monoclinic hafnium oxide (P21/c, no. 14), (Ba_Hf–Ta_Hf) defect complex, q = 0, S = 1/2, approximately C1 symmetry by DD-PBE0 on HSE06 geometries (remark: this charge is never the stable one) → sum of Ba atomic spin populations 0.02 electrons, sum of Hf atomic spin populations -0.03 electrons, sum of O atomic spin populations 1.00 electrons, sum of Ta atomic spin populations 0.00 electrons